DFT results

| Compound | Case | Method | Remark | Molecular E_ads, negative for exothermic adsorption [eV] |
|---|---|---|---|---|
| methylated amorphous SiO2 with 2.8 Si-CH3/nm² and 1.4 OH/nm² (model of SiOCH) | trichloro(cyclopentadienyl)hafnium adsorbed, 1.45 nm² cell | ωB97M-V//r2SCAN+rVV10 | not checked against measurements; one patch of a glass that a learned potential made; the slab may have a lower form | -0.89 |